## a free-standing (112) film of 8 cation layers cut from tetragonal (P42/nmc) HfO2, indexed on a 3.6 × 3.6 × 5.2 Å cell, with 1 × (O replaced by 2 Cl) on each face per 36 Å² cell
r2SCAN+rVV10 results
remark: not checked against measurements; it may have no barrier to the lower form; only metastable
layer-resolved ECoN averaged over both slab faces, cation layer 1 from the surface: 5.6
layer-resolved ECoN averaged over both slab faces, cation layer 2 from the surface: 6.1
layer-resolved ECoN averaged over both slab faces, cation layer 3 from the surface: 7.1
layer-resolved ECoN averaged over both slab faces, cation layer 4 from the surface: 6.6

## a free-standing (101) film of 3 cation layers cut from tetragonal (P42/nmc) ZrO2, indexed on a 3.6 × 3.6 × 5.2 Å cell, bare
r2SCAN+rVV10 results
remark: not checked against measurements
layer-resolved ECoN averaged over both slab faces, cation layer 1 from the surface: 6.0
layer-resolved ECoN averaged over both slab faces, cation layer 2 from the surface: 7.1

## unsupported 6-cation-layer slab model of the rutile (P42/mnm) TiO2 (100) surface, cell: 2×2, cell area: 54 Å², H2O uptake: 1 per face per cell
r2SCAN+rVV10 results
remark: not checked against measurements
layer-resolved ECoN averaged over both slab faces, cation layer 1 from the surface: 4.7
layer-resolved ECoN averaged over both slab faces, cation layer 2 from the surface: 5.7
layer-resolved ECoN averaged over both slab faces, cation layer 3 from the surface: 5.8

## substrate-free Hf0.5Zr0.5O2 film 5 cation layers thick, cut parallel to the (111) plane of the monoclinic P21/c crystal, plane-by-plane Hf/Zr ordering, uncovered surfaces
r2SCAN+rVV10 results
remark: not checked against measurements
layer-resolved ECoN averaged over both slab faces, cation layer 1 from the surface: 5.55
layer-resolved ECoN averaged over both slab faces, cation layer 2 from the surface: 6.7
layer-resolved ECoN averaged over both slab faces, cation layer 3 from the surface: 6.7

## a free-standing (101) film of 6 cation layers cut from rutile (P42/mnm) GeO2, bare
r2SCAN+rVV10 results
remark: not checked against measurements
layer-resolved ECoN averaged over both slab faces, cation layer 1 from the surface: 4.1
layer-resolved ECoN averaged over both slab faces, cation layer 2 from the surface: 6.0
layer-resolved ECoN averaged over both slab faces, cation layer 3 from the surface: 6.0

## a free-standing (10-10) film of 12 cation layers cut from α (corundum, R-3c) Al2O3, indexed on a 4.8 × 4.8 × 13.0 Å cell, with 9 H2O taken up on each face per 62 Å² cell
r2SCAN+rVV10 results
remark: not checked against measurements
layer-resolved ECoN averaged over both slab faces, cation layer 1 from the surface: 5.8
layer-resolved ECoN averaged over both slab faces, cation layer 2 from the surface: 5.8
layer-resolved ECoN averaged over both slab faces, cation layer 3 from the surface: 5.8
layer-resolved ECoN averaged over both slab faces, cation layer 4 from the surface: 5.8
layer-resolved ECoN averaged over both slab faces, cation layer 5 from the surface: 5.8
layer-resolved ECoN averaged over both slab faces, cation layer 6 from the surface: 5.8

## (0001)-cut slab of B4 (wurtzite, P63mc) ZnO with 3 cationic layers and vacuum on both sides, 2×2 periodicity, ion pairs adsorbed at 2 per 36 Å², OH⁻ on the positive side and H⁺ on the negative side
r2SCAN+rVV10 results
remark: not checked against measurements
cation layer 1 effective coordination number (layers numbered from the +P face): 4.3
cation layer 2 effective coordination number (layers numbered from the +P face): 4.0
cation layer 3 effective coordination number (layers numbered from the +P face): 3.8

## free-standing (0001) film of 4 cation layers cut from hexagonal (P-3m1) La2O3, indices referred to a 3.9 × 3.9 × 6.1 Å cell, in-plane lattice parameters optimized, as-cut areas used, clean surfaces
r2SCAN+rVV10 results
remark: not checked against measurements
layer-resolved ECoN averaged over both slab faces, cation layer 1 from the surface: 4.7
layer-resolved ECoN averaged over both slab faces, cation layer 2 from the surface: 5.9

## a free-standing (100) film of 2 cation layers cut from cubic (fluorite, Fm-3m) CeO2, bare
r2SCAN+rVV10 results
remark: not checked against measurements; it may have no barrier to the lower form; only metastable
layer-resolved ECoN, cation layer 1 from the higher-E_vac surface: 5.4
layer-resolved ECoN, cation layer 2 from the higher-E_vac surface: 5.2